- tetragonal (P42/nmc) HfO2 doped with 6.25 at.% Ti (cation basis), clamped to the polar phase's (111) plane at -2% biaxial strain, in its own lowest orientation, one quasi-random Hf30Ti2O64 cell: DFT (LDA) (remark: the same calculation in r2SCAN+rVV10 missed its lab check; the tetragonal cell is distorted, and is tetragonal only on average) energy relative to the polar orthorhombic Pca2_1 film 21.8 meV per formula unit
- monoclinic (P21/c) HfO2 with Sc on 12.5% of the cation sites and compensating vacancies on 3.12% of the O sites, clamped to the polar phase's (001) plane at +2% biaxial strain, in its own lowest orientation, one quasi-random Hf28Sc4O62 cell: r2SCAN+rVV10 (remark: not checked against measurements) energy relative to the polar orthorhombic Pca2_1 film -75.8 meV per formula unit